DFT results

- alpha′-FeCo: PBE average electron speed at the Fermi level 3.431 10⁵ m/s, spin polarization near the Fermi level -61.63 %, largest single-site spin moment (m_max) 2.769 Bohr magnetons [lab value: ordered moment 2.9 μB (for Fe, ordered alloy, neutron diffraction and magnetometer)]